crystal & space group & case & functional & remark & result \\
\hline
rock-salt SrS & Fm-3m & at 1.5 GPa & PBE+D3 & - & hole mass (harmonic mean over directions) 0.504 m_e \\
1T-hafnium diselenide & - & - & rev-vdW-DF2 & - & hole mass (harmonic mean over directions) 0.253 m_e \\
SnGeO$_{4}$ & P2$_{1}$/c, monoclinic & - & DFT (LDA) & - & hole mass (harmonic mean over directions) 1.632 m_e \\
GeSi$_{5}$N$_{8}$ & I$\bar{4}$, tetragonal & biaxial ε$_{∥}$ = +3%, (100) plane & GFN1-xTB (tight binding) & doubtful & hole mass (harmonic mean over directions) 2.393 m_e \\
SnGe2O6 & C222 & at 4 GPa & DFT-PBE & doubtful & hole mass (harmonic mean over directions) 3.330 m_e \\
TiWO5 & Pmc21 & - & DFT (LDA) & doubtful & hole mass (harmonic mean over directions) 1.574 m_e \\
KLaSn$_{2}$O$_{6}$ & P4/mmm, tetragonal & - & LAK & doubtful & hole mass (harmonic mean over directions) 1.931 m_e \\
LuSiGeTaO$_{8}$ & I$\bar{4}$m2, tetragonal & - & DFT (r2SCAN) & doubtful & hole mass (harmonic mean over directions) 1.618 m_e \\
WMo$_{3}$S$_{8}$ & Pmm2, orthorhombic & biaxial ε$_{∥}$ = +1%, (010) plane & GFN1-xTB (tight binding) & doubtful: it relaxed to a cell whose proportions differ from the given one's by over 8% & hole mass (harmonic mean over directions) 0.900 m_e; energy relative to the unstrained cell 2.152 meV/atom; mean in-plane stress, positive in tension 1.936 GPa \\
Sr3HfZr2O9 & P4/mmm & +2% uniaxial strain along [001] & rev-vdW-DF2 & - & hole mass (harmonic mean over directions) 1.268 m_e \\
H$_{2}$CdTiO$_{4}$ & Pm, monoclinic & - & mBJ & - & hole mass (harmonic mean over directions) 1.348 m_e \\
CaTiO$_{3}$ (calcium titanate) & Pm$\bar{3}$m, cubic & at the lattice parameters of CaZrO$_{3}$ & DFT-PBE & doubtful & hole mass (harmonic mean over directions) 1.341 m_e \\